orthorhombic SrCa<sub>3</sub>Sn<sub>2</sub>(001) surface (Pmc2<sub>1</sub>), outermost layer Sr, subsurface Ca, from the bulk band edges | HSE | ionization potential 2.21 eV
orthorhombic Ag<sub>3</sub>NbSe<sub>2</sub>S<sub>2</sub>(010) surface (Cmm2), outermost layer a half layer of Ag, subsurface S, from the bulk band edges | r2SCAN+rVV10 | ionization potential 4.89 eV